Measurements on Mg3P2 (Ia-3) find a band gap of 1.6 eV (approximate value). HSE06 predicts that Mg3P2 (P-3m1) has a computed energy gap of 1.86 eV.
HSE06 gives RbNi2S3 (R-3m) a computed energy gap of 1.44 eV.